r²SCAN-D4//ωB97X-D3(BJ) predicts that the gas-phase dissociative ionization e⁻ + MoCpH(CO)3 → MoH(CO)3⁺ + Cp + 2 e⁻ (remark: not checked against measurements) has a thermochemical onset at 0 K of 12.14 eV.

r²SCAN-D4//ωB97X-D3(BJ) predicts that the gas-phase ion-pair formation e⁻ + SiMe2(SMe) → SiMe2⁺ + SMe⁻ + e⁻ (remark: not checked against measurements) has a thermochemical onset at 0 K of 8.71 eV.